At the r2SCAN with spin–orbit coupling level, CaSc2Te4 (space group P2/m) (remark: The undoped crystal's own electrons and holes change the coefficient by 10 μV/K or more up to 10¹⁸ per cm³ at 300 K, up to 10¹⁹ at 600 K and up to 10²⁰ at 900 K, and the second set's often at heavier doping and lower temperature too. Those values hang on the gap, and on giving electrons and holes the same relaxation time. r2SCAN usually makes a gap too narrow. HSE06 gives these bands a gap of 0.54 eV) shows a smallest principal value of intrinsic σ/τ at room temperature of 0.015 ×10¹⁸ per Ω m s, a smallest principal value of intrinsic σ/τ at 600 K of 0.27 ×10¹⁸ per Ω m s and a smallest principal value of intrinsic σ/τ at 900 K of 0.97 ×10¹⁸ per Ω m s.

At the HSE06 with spin–orbit coupling level, CuGa3P2Se2 (space group P-4m2) shows a ratio of a-axis electrical conductivity to relaxation time at 900 K without doping of 0.00054 ×10¹⁸ per Ω m s and a σ$_{c}$/τ (undoped, 900 K) of 0.00035 ×10¹⁸ per Ω m s.

According to HSE06 with spin–orbit coupling, Ga$_{2}$Ba$_{3}$Sb$_{4}$ (space group C2/m) has an intrinsic conductivity normalised by the relaxation time τ at room temperature of 27 ×10¹⁸ per Ω m s, an intrinsic conductivity normalised by the relaxation time τ at 600 K of 29 ×10¹⁸ per Ω m s and an intrinsic conductivity normalised by the relaxation time τ at 900 K of 32 ×10¹⁸ per Ω m s.

According to r2SCAN with spin–orbit coupling, SnGa$_{4}$Sb$_{2}$Se (space group I$\bar{4}$2m) (remark: The undoped crystal's own electrons and holes change the coefficient by 10 μV/K or more up to 10¹⁹ per cm³ at 600 K and up to 10¹⁹ at 900 K, and the second set's often at heavier doping and lower temperature too. Those values, of which some even have their sign reversed, hang on the gap, and on giving electrons and holes the same relaxation time. r2SCAN usually makes a gap too narrow. HSE06 gives these bands a gap of 0.59 eV) has an intrinsic conductivity normalised by the relaxation time τ at room temperature of 0.0079 ×10¹⁸ per Ω m s, an intrinsic conductivity normalised by the relaxation time τ at 600 K of 0.23 ×10¹⁸ per Ω m s and an intrinsic conductivity normalised by the relaxation time τ at 900 K of 1.1 ×10¹⁸ per Ω m s.

At the HSE06 with spin–orbit coupling level, Sn$_{2}$Sr$_{5}$P$_{6}$ (space group Pbam) shows a ratio of a-axis electrical conductivity to relaxation time at 600 K without doping of 0.00012 ×10¹⁸ per Ω m s, a ratio of a-axis electrical conductivity to relaxation time at 900 K without doping of 0.0048 ×10¹⁸ per Ω m s, an intrinsic b-axis conductivity per unit relaxation time (σ$_{b}$/τ) at T = 600 K of 0.00016 ×10¹⁸ per Ω m s, an intrinsic b-axis conductivity per unit relaxation time (σ$_{b}$/τ) at T = 900 K of 0.0071 ×10¹⁸ per Ω m s, a σ$_{c}$/τ (undoped, 600 K) of 0.00068 ×10¹⁸ per Ω m s and a σ$_{c}$/τ (undoped, 900 K) of 0.033 ×10¹⁸ per Ω m s.

According to r2SCAN with spin–orbit coupling, Th2N2S (space group P-3m1) has a ratio of a-axis electrical conductivity to relaxation time at 900 K without doping of 0.00035 ×10¹⁸ per Ω m s and a σ$_{c}$/τ (undoped, 900 K) of 0.00012 ×10¹⁸ per Ω m s.

According to HSE06 with spin–orbit coupling, CdSnSbAs (space group I212121) has an intrinsic conductivity normalised by the relaxation time τ at room temperature of 0.35 ×10¹⁸ per Ω m s, an intrinsic conductivity normalised by the relaxation time τ at 600 K of 0.98 ×10¹⁸ per Ω m s and an intrinsic conductivity normalised by the relaxation time τ at 900 K of 1.9 ×10¹⁸ per Ω m s.

At the HSE06 with spin–orbit coupling level, ZnBa$_{2}$N$_{2}$ (space group I4/mmm) shows an intrinsic conductivity normalised by the relaxation time τ at 600 K of 6.1e-05 ×10¹⁸ per Ω m s and an intrinsic conductivity normalised by the relaxation time τ at 900 K of 0.0067 ×10¹⁸ per Ω m s.